- substrate-free HfO₂ film 6 cation layers thick, cut parallel to the (100) plane of the antipolar Pbca crystal, indices based on a 10.0 × 5.2 × 5.0 Å unit cell, 1×2 in-plane supercell, no adsorbates: r2SCAN+rVV10 (remark: not checked against measurements) magnitude of the in-plane cation off-centering relative to the anions at the slab center 0.103 Å, magnitude of the relative cation–anion displacement along the surface normal in the middle of the slab 0.001 Å
- a free-standing (110) film of 6 cation layers cut from tetragonal (P42/nmc) Hf0.5Zr0.5O2, indexed on a 3.6 × 3.6 × 5.2 Å cell, Hf and Zr in alternate planes, with 1 × (O replaced by NH) on each face per 26 Å² cell: r2SCAN+rVV10 (remark: not checked against measurements; it may have no barrier to the lower form; only metastable) magnitude of the in-plane cation off-centering relative to the anions at the slab center 0.091 Å, magnitude of the relative cation–anion displacement along the surface normal in the middle of the slab 0.000 Å